First-principles data

RuSi in Pm-3m, dissolved Na, rich limits set by the pure elements or spontaneous vacancies, ignoring other compounds by RPBE on r²SCAN geometries (remark: the same calculation in r2SCAN missed its lab check; may not be converged with the cell's size; this route is in doubt) → equilibrium activation energy of diffusion by Si vacancies, from its most stable site (Ru-rich) 2.36 eV, equilibrium activation energy of diffusion by Si vacancies, from its most stable site (Si-rich) 2.83 eV
Si₂Ti in Fddd, #70, dissolved K, Δμ_i ≤ 0 and vacancy E_f ≥ 0 as the only bounds on the rich limits, no limits from other compounds by optB86b-vdW on r²SCAN geometries (remark: the same calculation in r2SCAN missed its lab check) → equilibrium activation energy of diffusion by Si vacancies, from its most stable site (Ti-rich) 1.97 eV, equilibrium activation energy of diffusion by Si vacancies, from its most stable site (Si-rich) 2.80 eV